Computed values

zinc-blende InSb in F-43m, Ge on Sb's site by HSE06 (remark: this method missed its lab check) → maximum stable charge state 0.00 e, lowest stable charge state -1 e
the gas-phase reaction BHBr2 → BBr2 + H by ωB97M(2)//PBE0-D3(BJ) (remark: not checked against measurements) → molar reaction enthalpy at 298 K 435.6 kJ mol⁻¹
ZrO2 in Pca21, interstitial K by HSE06 → closest potassium–oxygen distance, charge state +1 2.29 Å, closest potassium–oxygen distance, charge state 0 2.29 Å
Si-I, complex of an interstitial carbon atom and a substitutional antimony impurity (Cᵢ–Sb_Si), charge -1, Cs symmetry, local vibrational mode: the highest of 3 by RPBE at r2SCAN's lattice → vibrational wavenumber in the harmonic approximation using a cell with 64 sites and a single k point 1026 cm^-1